Simulation summary

## V3Pd on InP(110)
r2SCAN with HSE06 band edges results
remark: this method failed its lab check
Φ_Bn: 0.32 eV
Φ_Bp: 1.02 eV

## film of Ti6Ge5(010) on gadolinium orthogallate (100)
r2SCAN+rVV10 with HSE06 band edges results
remark: this method failed a lab check: a barrier's change between two metals on one substrate; 4f levels left out
Φ_Bn: 1.78 eV
Φ_Bp: 4.04 eV

## film of thorium mononitride (100) on SrBi2O4(100)
r2SCAN+rVV10 with HSE06 band edges results
remark: this method failed a lab check: a barrier's change between two metals on one substrate
Φ_Bn: 0.08 eV
Φ_Bp: 3.45 eV

## rhodium(111) on Ca-terminated calcium titanate (010) (orthorhombic perovskite structure)
r2SCAN+rVV10 with HSE06 band edges results
Φ_Bn: 1.36 eV

## Cmcm YGe3(010) on R-3 ZnPtF6(11-20)
r2SCAN+rVV10 with HSE06 band edges results
remark: this method failed a lab check: a barrier's change between two metals on one substrate
Φ_Bn: 0.59 eV
Φ_Bp: 3.68 eV

## film of copper(100) on polar orthorhombic zirconia(100)
r2SCAN+rVV10 with HSE06 band edges results
remark: this method failed a lab check: a barrier's change between two metals on one substrate
Φ_Bn: 1.34 eV
Φ_Bp: 4.16 eV
experiment: Cu on ZrO2: Schottky barrier for electrons = 3.25 eV (ALD film on (100) Si, internal photoemission)

## S substituting for As at the TiN(001)/In0.5Ga0.5As(001) interface, 1.44 x 10^14 cm^-2
HSE06 results
remark: the Fermi level reaches a band edge; an idealized interface; the same calculation in r2SCAN failed its lab check on Si and Ge
n-type Schottky barrier Φ_Bn: -0.05 eV
Schottky barrier height to p-type material, φ_Bp: 0.68 eV

## interface between TaRh3 and diamond(100)
r2SCAN with HSE06 band edges results
remark: this method failed its lab check
Φ_Bn: 4.23 eV
Φ_Bp: 1.07 eV

## Y0.9Hf0.1O1.55/SiGe3 interface
r2SCAN with hybrid band edges results
remark: a learned potential made the glass; this method failed its lab check
band offset CBM(Y0.9Hf0.1O1.55) − CBM(SiGe3): 2.135 eV
band offset VBM(SiGe3) − VBM(Y0.9Hf0.1O1.55): 2.794 eV

## interface between TiRe and 3C-SiC(100)
r2SCAN with HSE06 band edges results
remark: this method failed its lab check
Φ_Bn: -0.23 eV
Φ_Bp: 2.45 eV

## Ge0.9Zn0.1O1.9/gallium nitride interface
r2SCAN with hybrid band edges results
remark: a learned potential made the glass; this method failed a lab check: barrier for electrons
band offset CBM(Ge0.9Zn0.1O1.9) − CBM(GaN): 0.995 eV

## interface between Nb2AlC and diamond(110)
r2SCAN with HSE06 band edges results
remark: this method failed its lab check
Φ_Bn: 4.41 eV
Φ_Bp: 0.89 eV

## TiC(111) contact to 4H-SiC(000-1) with interstitial F at the interface, 3.05 x 10^14 cm^-2
HSE06 results
remark: the cell has a built-in field; a lone dopant may differ; an idealized interface; the same calculation in r2SCAN failed its lab check on Si and Ge
n-type Schottky barrier Φ_Bn: 1.17 eV
Schottky barrier height to p-type material, φ_Bp: 1.97 eV

## I4/mmm TiAl3(101) on P42/mnm CoF2(101)
r2SCAN+rVV10 with HSE06 band edges results
remark: this method failed a lab check: a barrier's change between two metals on one substrate
Φ_Bn: 2.37 eV
Φ_Bp: 2.60 eV

## C49-TiSi2 on Si(001), with segregated Te
r2SCAN with HSE06 band edges results
remark: this method failed its lab check
Φ_Bn: 0.62 eV
Φ_Bp: 0.50 eV

## film of platinum(100) on copper(I) sulfide (101)
r2SCAN+rVV10 with HSE06 band edges results
remark: this method failed a lab check: a barrier's change between two metals on one substrate
Φ_Bn: 0.70 eV
Φ_Bp: 0.62 eV